Crystal & Symmetry & Functional & Result \\
\hline
RbSr$_2$BiO$_5$ & Immm, orthorhombic & r²SCAN + spin-orbit coupling & spin splitting ΔE$_{VB}$ 0.00 meV; linear spin-splitting coefficient for holes 0.00 eV Å; spin-splitting energy ΔE (CB) 0.00 meV; coefficient α of the linear-in-k spin splitting in the conduction band 0.00 eV Å \\
Ti2AgAl & P4/mmm & r2SCAN & L* (CIELAB colour) 78; color coordinate a* 1; b* -2; CIELAB chroma C* 2 \\
CaTeO$_4$ & Pbcn, orthorhombic & r2SCAN & hole effective mass along a 2.6 m₀; m$_h$* (∥ c) 5.6 m₀; hole effective mass along the b axis 46 m₀ \\
KUI$_6$ & C2/m, monoclinic & r²SCAN+rVV10 shifted to the HSE06 gap & refractive index at 589 nm in a direction 20° from the a axis 2.29; n at 589 nm along the indicatrix axis 36° from the crystallographic c axis 2.48; RI at 589 nm (along b) 2.71 \\
BiIn$_2$GaS$_6$ & P2$_1$/m, monoclinic & HSE06 & calculated E$_g$ (direct) 2.76 eV; calculated energy gap including spin-orbit interaction 2.34 eV; calculated minimum direct band gap with spin-orbit coupling 2.41 eV \\
C$_{28}$H$_{24}$Cu$_2$N$_6$O$_{12}$ & P$\bar{1}$, triclinic & r²SCAN+rVV10 & average volume per atom 9.3 A^3/atom \\
RbIF$_2$ & R$\bar{3}$m, rhombohedral & r2SCAN & effective mass of electrons 0.90 m₀ \\
Gd$_2$CoSiI$_2$ & P3m1, trigonal & r²SCAN+rVV10 & average volume per atom 27.1 A^3/atom \\